Computed values

crystal & symmetry & system & theory & remark & result & observed \\
\hline
Mg4AlNbO8 & I-4 & neutral H interstitial, 28-atom cell & PBE & - & largest host-atom relaxation distance 0.302 Å & - \\
B2PN & P-4m2 & - & PET-MAD-S 1.6 (machine-learned potential) & - & volume 8.8 A^3/atom & - \\
MgPb & Pmma, no. 51 & - & PBE & - & volume 26.6 A^3/atom & - \\
Ti2AlN & P63/mmc & (11-20) surface, 5.9 Å film & PBEsol & - & mean nearest-neighbor separation 2.164 Å; film thickness measured between the outermost atomic centers 4.390 Å; minimum atomic pair distance r_min 1.917 Å & - \\
Ga3P2As & Cmc21, no. 36 & - & PBEsol & - & unit-cell edge length a 3.885 Å; cell parameter along the b axis 20.17 Å; lattice parameter c 6.397 Å & - \\
Si2GeSn & P3m1 & - & LDA & - & N(E) within ~0.4 eV of EF 0.096 states/eV per atom & - \\
BaCd2Sb2 & - & (10-11) film, about 7 Å thick (on the ordered crystal's own axes) & PBEsol & - & unit-cell edge length a 4.777 Å; cell parameter along the b axis 18.00 Å; mean nearest-neighbor separation 2.920 Å; vertical height h between the lowest and highest atoms 4.489 Å & - \\
(110)-oriented FeRu surface & P4/mmm, no. 123 & 3.6 Å film & RPBE & doubtful & work function Φ 4.61 eV & - \\
HfVO4 & Pc & - & PW91 & doubtful: it includes the strain energy of another functional's geometry & formation energy -3.01 eV per atom & - \\
Li4SrPb3N4 & I-42m & - & PBE & doubtful: the cell and its end members may not have kept one structure & mixing enthalpy with respect to P42/mmc LiSrN and P42/mmc LiPbN -6.114 meV atom⁻¹ & - \\
ordered TiSi0.5Ge0.5 & Pmmm, no. 47 & neutral titanium antisite on the silicon site, under -1.2% of biaxial strain in the (100) plane (on the ordered crystal's own axes), 32-atom cell, from the pure elements & PBE & - & E_f 0.63 eV & - \\
(11-20)-oriented CaTiO2Te surface & P3m1, no. 156 & 3.7 Å film & PBE & - & electron affinity 3.10 eV & - \\
ordered Ba0.75Sr0.25FCl & I4mm, no. 107 & - & SevenNet-l3i5 (machine-learned potential) & - & formation energy -3.30 eV per atom & - \\
(0001)-oriented corundum-type In2O3 surface & R-3c, no. 167 & 7.4 Å film & PBE & - & IP 6.59 eV & In2O3 (Ia-3): ionisation energy = 8.15 eV \\
ordered Cd0.5Hg0.5S & - & (11-20) thin film, about 8 Å thick, with Se for the outermost S & rSCAN & - & IP 6.05 eV & - \\
hcp In & P63/mmc & (0001) surface, 7.9 Å film & PBEsol & - & specific surface energy 0.41 J/m² & In (phase not stated): mean surface energy = 0.674 J/m² (high temperature, printed temperature unit doubtful) \\
ordered PdGe0.5Si0.5 & Pmc21, no. 26 & - & PBE & doubtful: it includes the strain energy of another functional's geometry & formation energy -0.46 eV per atom & - \\
(11-20)-oriented 2H-AlP surface & - & 9.7 Å film & PBE0@PBE & - & theoretical direct band gap 3.312 eV & bulk AlP (zincblende, F-43m): smallest direct gap = 3.63 eV (4 K, optical) \\
ordered Hf0.5Zr0.5O2 & P21/c, no. 14 & - & PBE & - & unit-cell edge length a 5.871 Å; cell parameter along the b axis 4.890 Å; lattice parameter c 5.870 Å; mass per unit volume 7.130 g/cm3; mean nearest-neighbor separation 2.104 Å; lattice parameter β (conventional cell) 112.7 deg & - \\
BaHfAl4 & R3m, no. 160 & neutral interstitial barium, under +1% of biaxial strain in the (111) plane, 24-atom cell, from the pure elements & PBE & doubtful & E_f 5.14 eV & - \\
ordered Sc0.75Al0.25N & P-43m, no. 215 & - & GW (G0W0 from PBEsol) & - & theoretical E_gap 3.64 eV & - \\
ordered Cs4NBr0.5Cl0.5 & F-43m, no. 216 & - & PBEsol & - & formation energy -0.20 eV per atom & - \\
(010)-oriented Li2RuSb2 surface & Cmcm, no. 63 & 7.0 Å film & PBEsol & - & N(E) within ~0.2 eV of EF 0.409 states/eV per atom & - \\
ordered Hf0.5Zr0.5SiO4 & I-4m2, no. 119 & - & PBE & - & Γ-point frequency of the computational cell's topmost phonon branch 982.6 1/cm; mixing enthalpy with respect to I41/amd HfSiO4 and I41/amd ZrSiO4 0.129 meV atom⁻¹ & - \\
Pd6InPb & P4/mmm, no. 123 & - & PBE & - & mixing enthalpy with respect to Pm-3m Pd3In and Pm-3m Pd3Pb 5.647 meV atom⁻¹ & - \\
GeSi3C3Sn & P3m1, no. 156 & - & LDA & - & N(E) within ~0.4 eV of EF 0.131 states/eV per atom & - \\
(110)-oriented FeCoPd2 surface & Pmmm, no. 47 & 8.8 Å film & LDA & - & work function Φ 5.26 eV & - \\
CoNiSi4 & - & (100) film, about 8 Å thick ({110} on the underlying cubic axes), with Ir for the outermost Co & LDA & - & N(E) within ~0.2 eV of EF 0.329 states/eV per atom & - \\
(11-20)-oriented GaAl2PAs2 surface & P3m1, no. 156 & 4.0 Å film & PBEsol & - & IP 5.62 eV & - \\
TiMoRe2 & Fm-3m & (110) surface, 4.4 Å film & r2SCAN+SOC & doubtful: it includes the strain energy of another functional's geometry & specific surface energy 3.00 J/m² & - \\
ordered HgSe0.4Te0.6 & C2, no. 5 & - & PBE & doubtful & formation energy -0.16 eV per atom & - \\
ordered GaAs0.5Sb0.5 & P3m1, no. 156 & tellurium replacing antimony, 1 in 9 & optB86b-vdW & doubtful: it includes the strain energy of another functional's geometry & ΔE_sub -0.02 eV & - \\